{"formula": "adlayer of MoCp on Si-terminated Mo5Si3(110)", "case": "supercell area of 1.68 nm²", "xc": "r2SCAN+rVV10//rev-vdW-DF2", "remark": "not checked against measurements; at best metastable in rev-vdW-DF2; a forced packing, past saturation; may be too high, as it was run without spin", "integral formation energy per adsorbate at 5.4 nm⁻², Mo(s)/CH4(g)/H2(g) references [eV]": 6.37}
{"formula": "rhodium (100) substrate carrying an adsorbed layer of atomic phosphorus", "case": "supercell area of 1.16 nm²", "xc": "optB88-vdW//rev-vdW-DF2", "remark": "a forced packing, past saturation", "average formation energy per adsorbed species at 14.6 per square nanometre, relative to PH3 and H2 in the gas phase [eV]": -1.21, "average formation energy per adsorbed species at 16.3 per square nanometre, relative to PH3 and H2 in the gas phase [eV]": -0.99}
{"formula": "CN-covered Al/Cu-terminated θ-CuAl2(101) surface", "case": "supercell area of 1.41 nm²", "xc": "RPBE//rev-vdW-DF2", "remark": "not checked against measurements; the surface itself rearranges; at best metastable in rev-vdW-DF2; may be far too high, as forms that rebuild the surface were set aside", "E_f/adsorbate (mean) at 7.8 per nm², gas references CH4, NH3 and H2 [eV]": 2.98, "E_f/adsorbate (mean) at 8.5 per nm², gas references CH4, NH3 and H2 [eV]": 3.09}
{"formula": "an adlayer of atomic O on Ir(100)", "case": "1.19 nm² cell", "xc": "optB88-vdW//rev-vdW-DF2", "average formation energy per adsorbate at a coverage of 0.8 nm⁻², relative to gas-phase O2 [eV]": -2.14, "average formation energy per adsorbate at a coverage of 2.5 nm⁻², relative to gas-phase O2 [eV]": -2.17, "average formation energy per adsorbate at a coverage of 5.0 nm⁻², relative to gas-phase O2 [eV]": -2.18, "average formation energy per adsorbate at a coverage of 7.6 nm⁻², relative to gas-phase O2 [eV]": -2.08, "average formation energy per adsorbate at a coverage of 10.1 nm⁻², relative to gas-phase O2 [eV]": -1.89, "average formation energy per adsorbate at a coverage of 13.4 nm⁻², relative to gas-phase O2 [eV]": -1.75}
{"formula": "Al-terminated D023-ZrAl3(110) covered by a CH3O adlayer", "case": "supercell area of 1.47 nm²", "xc": "rev-vdW-DF2", "remark": "not checked against measurements; the surface itself rearranges", "E_f/adsorbate (mean) at 8.2 per nm², gas references CH4, H2O and H2 [eV]": -0.30, "E_f/adsorbate (mean) at 10.9 per nm², gas references CH4, H2O and H2 [eV]": -0.17}
{"formula": "an adlayer of acac on Al/Ru-terminated RuAl(110)", "case": "1.77 nm² cell, acac: acetylacetonate", "xc": "r2SCAN+rVV10//rev-vdW-DF2", "remark": "not checked against measurements; the surface itself rearranges; a forced packing, past saturation; the slab's lower magnetic state isn't used", "E_f/adsorbate (mean) at 4.5 per nm², gas references CH4, H2O and H2 [eV]": 5.48}